With r2SCAN meta-GGA, we obtain for Ag₂PtCl₂F₄ (space group No. 12) a hole effective mass along b of 2.0 m0, a hole effective mass at 13° from the normal to the bc plane of 2.2 m0 and a hole band mass in a direction inclined at 13° to [001] of 15 m0.

With r2SCAN meta-GGA, we obtain for SrHCl (space group P4/nmm) an electric field gradient Vzz at Sr of 0.74 ×10²¹ V/m², an EFG asymmetry parameter η at the Sr site of 0.00, a size of the Sr NMR quadrupolar coupling CQ of 5.48 MHz, a highest nuclear quadrupole resonance frequency of strontium of 0.913 MHz, an electric field gradient Vzz at H of 0.008 ×10²¹ V/m² and an EFG asymmetry parameter η at the H site of 0.00.

With r2SCAN meta-GGA, we obtain for TiCu₄In (space group No. 216) a density of states at the Fermi energy of 0.54 per eV per atom.

Calculations on NiPt6Al (space group Fmmm) with r2SCAN meta-GGA yield an ωp of 4.90 eV, a Fermi velocity vF (rms) of 4.15 ×10⁵ m/s, a ρ0λ product of 9.79 ×10⁻¹⁶ Ω m², a smallest intraband plasma frequency of 4.04 eV, an ωp,max of 6.04 eV and a ρ × λ (best axis) of 6.88 ×10⁻¹⁶ Ω m².